When the reaction Sn* + 4 F* + 4 Si(CH3)3(OCH3)(g) → Sn vacancy + Sn(OCH3)4(g) + 4 SiF(CH3)3(g) at a top Sn atom (originally bonded to 6 F) on SnF₄ (001) surface (cell area 1.65 nm²) is calculated with ωB97M-V//r2SCAN+rVV10 (remark: r2SCAN+rVV10 missed its lab check on which materials etch), the overall reaction energy per removed atom is 3.41 eV.

We ran HSE06-D3(BJ)//r2SCAN+rVV10 on the reaction Zr* + 4 F* + en(g) → ZrF4(en)(g) (en = ethylenediamine) at the added Zr atom (originally bonded to 6 F) on β-ZrF₄(100) with one ZrF₄ adunit (cell area 1.54 nm²) (remark: not checked against measurements) and found that its overall reaction energy per removed atom is -0.13 eV.

When the reaction Ga* + 3 F* + Si(CH3)3(OCH3)(g) → Ga vacancy + GaF2(OCH3)(g) + SiF(CH3)3(g) at a top Ga atom (originally bonded to 6 F) on six-coordinated surface site of GaF₃(01-12) (cell area 2.01 nm²) is calculated with ωB97M-V//r2SCAN+rVV10 (remark: r2SCAN+rVV10 missed its lab check on which materials etch), the overall reaction energy per removed atom is 4.08 eV.

We ran r2SCAN+rVV10 on the reaction Hf* + 4 F* + 3 Sn(acac)2(g) → Hf vacancy + HfF(acac)3(g) + 3 SnF(acac)(g) at a top Hf atom (originally bonded to 6 F; already out on the surface, 6.3 Å from its lattice site) on fluorinated monoclinic HfO2(-111), with 18.3 F per nm² (in a rebuilt form of the surface, 1.31 nm² cell) (remark: this method missed its lab check on which materials etch; the surface has many rebuilt forms, and lower ones may exist; the surface is metastable, as it has a lower form) and found that its overall reaction energy per removed atom is 1.60 eV.

We ran r2SCAN+rVV10 on the etch reaction AlF3(s) + 3 Hdmae(g) → Al(dmae)3(g) + 3 HF(g) (dmae = 2-dimethylaminoethoxide) of AlF₃ (bulk) (R-3c) and found that its overall reaction energy per removed atom is 3.20 eV.

When the reaction Sc* + 3 F* + 3 Ga(NMe2)3(g) → Sc vacancy + Sc(NMe2)3(g) + 3 GaF(NMe2)2(g) at a top Sc atom (originally bonded to 6 F) on six-coordinated surface site of ScF₃(100) (cell area 1.62 nm²) is calculated with RPBE//r2SCAN+rVV10 (remark: r2SCAN+rVV10 missed its lab check on which materials etch; includes a rearrangement of the surface; the vacancy's form may be peculiar to r2SCAN+rVV10), the overall reaction energy per removed atom is 5.74 eV.